When Cu2O [Pn-3m] is calculated with HSE06, the computed largest energy gap near the Fermi level is 1.960 eV and the computed gap between the highest occupied and lowest unoccupied levels is 1.960 eV. Experimentally, it has a band gap of 2.16 eV. When a Nb dopant on a vanadium site in Y2VO5 [C2/c, no. 15] (substituted fraction x = 1/4) is calculated with r2SCAN, the substitution energy is 0.27 eV. We ran r2SCAN on a Cd dopant on a Ga site (site 2 of 3) in Cu4Ga3AlO8 [P2/m, no. 10] (substituted fraction x = 1/6) and found that its computed largest energy gap near the Fermi level is 1.243 eV and its computed gap between the highest occupied and lowest unoccupied levels is 0.000 eV. We ran WC on LaB7C [P-6m2] and found that its average DOS within approximately ±0.4 eV of the Fermi level is 0.382 states/eV per atom. When a neutral Ga vacancy (5-fold site) in Ba2AuGa3Ge4 [P-4m2] (30-atom cell) is calculated with HSE06, the average DOS within approximately ±0.4 eV of the Fermi level is 0.314 states/eV per atom. We ran HSE06 on the (010) face of TiCo2NiSi2 [P2_1/m, no. 11] (7.3-Å-thick slab) and found that its average DOS within approximately ±0.2 eV of the Fermi level is 0.389 states/eV per atom. We ran r2SCAN on an Y dopant on a Mg site in MgVO2 [C2/m, no. 12] (substituted fraction x = 1/8) and found that its substitution energy is 1.51 eV. When a neutral Se-on-S antisite in Be2Zn4SSe5 [P3m1] (48-atom cell, from the pure elements) is calculated with r2SCAN, the formation energy E_f is 0.43 eV. We ran PBEsol on Co3AgAl4 [Im-3m, no. 229] and found that its net spin moment is 0.16 Bohr magnetons per atom. We ran PBEsol on the neutral Tc self-interstitial in Rb2TcF6 [P-3m1, no. 164] (cell size N_atoms = 27) (remark: doubtful: the average over energy may be far from the value at the Fermi level itself, and can even change the other way) and found that its average DOS within approximately ±0.4 eV of the Fermi level is 0.494 states/eV per atom. When the (110) face of Sc3HfCu2 [P4/mmm, no. 123] (4.5-Å-thick slab) is calculated with HSEsol+SOC, the computed energy gap is 0.00 eV. We ran MACE-MPA-0 (machine-learned potential) on Mn2CuCoSe4 [P-42m, no. 111] and found that its frequency of the highest optical mode at Γ in the computed cell is 209.3 cm^-1 and its E_mix (ref. Cu3CoSe4 and Mn3CoSe4, both P-43m) is -30.20 meV atom⁻¹.